Computed values

| crystal | space group | case | theory | remark | result |
|---|---|---|---|---|---|
| HfZrIn | P4/nmm | -2.4% biaxial strain in the (110) plane | r2SCAN | - | strain normal to the (110) plane 1.536 % |
| GeN3Cl | #11 | - | r2SCAN | doubtful: it relaxed to a cell whose proportions differ from the given one's by over 8% | lowest optical phonon at the zone centre (negative if imaginary) 46.70 cm⁻¹; mean electronic relative permittivity 3.627; long-wavelength refractive index (mean over directions) 1.904 |
| InCa3O | #221 | - | HSE06 | without LO-TO splitting | highest zone-center phonon frequency 275 cm-1 |
| Ca4BiSe2I | I4/mmm | - | LDA | - | bulk modulus 44 GPa |
| B5N4P | #82 | - | r2SCAN | - | lattice constant a 6.046 Å; lattice constant c 3.822 Å; density 3.353 g/cm³; mean distance to the nearest neighbour 1.618 Å |
| ordered Zn0.75Mg0.25 | #194 | fixed Zn3Al cell | HSE06 | doubtful: the k-mesh, or the interpolation on it, may be too coarse | density of states within about 0.2 eV of the Fermi level 0.234 states/eV per atom |
| Ti4Co7Ni | P2/m | at 5 GPa | HSE06 | - | calculated band gap 0.00 eV |
| Sc3Co6Cd2In | C2/m | - | r2SCAN | - | net magnetic moment 0.42 μB/atom |
| TiCu3 | Pmmn | -1% uniaxial strain along [100] | SG4 | - | density of states within about 0.2 eV of the Fermi level 0.654 states/eV per atom; energy relative to the unstrained cell 1.038 meV/atom; uniaxial stress, positive in tension -2.501 GPa |
| Y4SbS3 | #65 | - | MS-B86bl | - | volume 23.4 Å³/atom |
| InLaO3 | #194 | (0001) in-plane biaxial strain of +2.4%, no out-of-plane cell relaxation | mTASK | - | calculated smallest direct gap 3.866 eV |
| Cu2Ag4Ni | #139 | - | PBEsol | - | calculated band gap 0.00 eV |